Simulation summary

We ran HSE on a Si vacancy with added 2 H near the interface of Si$_{2}$N$_{2}$O on Si(001) (3.5 Å into the Si from interface 1) (remark: one site in one model; includes a wider rearrangement of the stack; a broken-symmetry spin state; not checked against measurements) and found that its binding energy (positive if bound) relative to 2 separate atoms of interstitial H 8.4 Å into the Si (Fermi level at the CBM of Si) is 4.74 eV.